NiSi (nickel monosilicide) (space group Pnma, No. 62), Nb<sub>Ni</sub>
functional: r²SCAN
remark: not checked against measurements
heat of solution of niobium (references: bulk Nb and bulk Ni): 1.93 eV